Simulation summary

1. sodalite-type Al$_{6}$Sr$_{4}$O$_{12}$Te: DFT-r2SCAN clamped-ion dielectric permittivity ε(∞) 2.92, ionic permittivity 5.76, real part of the refractive index 1.71, linear birefringence 0.000, sub-bandgap reflectance 0.069, electronic part of the polarisability (α$_{el}$) 38.6 Å³ per formula unit
2. NiAs-type magnesium selenide in #194, free holes: HSE06+SOC Seebeck coefficient at 600 K and a carrier concentration of 1e+18 cm⁻³ 656 μV/K, Seebeck coefficient at 600 K and a carrier concentration of 1e+19 cm⁻³ 458 μV/K, Seebeck coefficient at 600 K and a carrier concentration of 1e+20 cm⁻³ 268 μV/K, Seebeck coefficient at 600 K and a carrier concentration of 1e+21 cm⁻³ 106 μV/K
3. Ge$_{3}$PO$_{4}$F$_{3}$ in #1: DFT-r2SCAN volume 16 Å3/atom
4. Au$_{3}$RbSe$_{2}$ in #164: r2SCAN+rVV10 (remark: without LO-TO splitting) highest Γ-point phonon frequency 245 cm⁻¹